{"formula": "Mo (110), bare", "case": "reaction AlEt3 → AlEt2* + Et* (AlEt3 = triethylaluminium), 1.12 nm² cell", "xc": "r²SCAN+rVV10", "Al-C distance at the transition state (a bond that the reaction breaks) [Å]": 2.35, "lower bound on the transition state's imaginary frequency [cm-1]": 76}